DFT (r2SCAN) predicts that Ba$_{3}$Zn$_{2}$Ga$_{3}$ [C2/m] (remark: metallic, and in good metals electrons carry most of the heat) has a K/μ of 1.78, a v$_{l}$ of 3.26 km/s, a v$_{t}$ of 1.84 km/s, an average elastic wave velocity v$_{m}$ of 2.05 km/s, a Debye temperature of 197 K and an amorphous limit of the lattice thermal conductivity of 0.40 W m-1 K-1.
DFT (r2SCAN) gives (NH4)2In2B2P4O16(OH)2 [P-1] a K/μ of 1.94, a v$_{l}$ of 5.88 km/s, a v$_{t}$ of 3.25 km/s, an average elastic wave velocity v$_{m}$ of 3.62 km/s, a Debye temperature of 502 K and an amorphous limit of the lattice thermal conductivity of 1.5 W m-1 K-1.
DFT (r2SCAN) predicts that NiPt [P$\bar{1}$] (remark: metallic, and in good metals electrons carry most of the heat) has a K/μ of 2.62, a v$_{l}$ of 4.56 km/s, a v$_{t}$ of 2.30 km/s, an average elastic wave velocity v$_{m}$ of 2.58 km/s, a Debye temperature of 324 K and an amorphous limit of the lattice thermal conductivity of 0.91 W m-1 K-1.
DFT (r2SCAN) gives Ta$_{4}$Ru$_{5}$Rh [C2/m] (remark: metallic, and in good metals electrons carry most of the heat) a K/μ of 2.34, a v$_{l}$ of 5.48 km/s, a v$_{t}$ of 2.86 km/s, an average elastic wave velocity v$_{m}$ of 3.20 km/s, a Debye temperature of 383 K and an amorphous limit of the lattice thermal conductivity of 1.0 W m-1 K-1.